amorphous La2Si2O7, reaction Si-O + HBr → Si-Br + H-O of one molecule with one Si-O bond, at one 1.61 Å bond picked for a low transition state, with the attacked Si bonded to 4 O, and the leaving O to 1 Si and 2 La at angles of 97° and 113° to the bond | r2SCAN+rVV10 (remark: this method missed its lab check on reaction energies; a learned potential made the glass; other bonds change too; the search is unsure in glasses with a metal; the molecule splits at another bond first; the attacked bond doesn't fully break) | reaction Gibbs energy at 25 °C and 1 bar partial pressure of each gas 0.82 eV | reaction Gibbs energy at 400 °C and 1 bar partial pressure of each gas 1.42 eV | reaction Gibbs energy at 900 °C and 1 bar partial pressure of each gas 2.18 eV